Simulation summary

When the band of the antisymmetric deformation of CH3 bonded to N (8 modes per cell) at the reacting site after the step Hf-O-H* + SiH(NMe2)3 → Hf-O-SiH(NMe2)2* + HNMe2 (earlier: HfCl4 binds at O-H and loses Cl as HCl, then H2O replaces the grafted group's Cl with OH, releasing HCl (three times)) on α-cristobalite SiO2(101) with 4.9 single silanols per nm² (1.6 nm² cell) is calculated with r2SCAN+rVV10 (remark: such values missed their lab check in r2SCAN+rVV10; the product may have lower forms), the harmonic vibrational frequency of the band's lowest mode is 1464 cm^-1 and the harmonic wavenumber of the highest mode in the band is 1519 cm^-1.
When the band of the bend of CH bonded to two C (the 3rd highest in wavenumber of 9 such; 2 modes per cell) at the reacting site after the step N-H* + SiPh(OMe)3 → N-SiPh(OMe)2* + MeOH on β-Si3N4(0001) with 6.0 NH2 and 6.0 NH per nm² (1.5 nm² cell) is calculated with r2SCAN+rVV10 (remark: such values missed their lab check in r2SCAN+rVV10; the product may have lower forms), the harmonic vibrational frequency of the band's lowest mode is 1178 cm^-1 and the harmonic wavenumber of the highest mode in the band is 1207 cm^-1.
We ran r2SCAN+rVV10 on the band of the skeletal bend at CH bonded to two C and Ru (the 3rd highest in wavenumber of 3 such; 3 modes per cell) at the reacting site after the step RuCp2 → Ru(C5H5)* + C5H5* on bare Ru(0001) surface (1.0 nm² cell) (remark: such values missed their lab check in r2SCAN+rVV10; the product may have lower forms) and found that its harmonic vibrational frequency of the band's lowest mode is 577 cm^-1 and its harmonic wavenumber of the highest mode in the band is 595 cm^-1.
We ran r2SCAN+rVV10 on the band of the bend of SiH bonded to three Si (4 modes per cell) beside the reacting site before the step SiH2Cl2(g) → SiHCl2* + H* (at two neighbouring top atoms (bare Si and bare Si)) on Si(111) slab with H atoms on the remaining surface sites (1.2 nm² cell) and found that its harmonic vibrational frequency of the band's lowest mode is 624 cm^-1 and its harmonic wavenumber of the highest mode in the band is 633 cm^-1.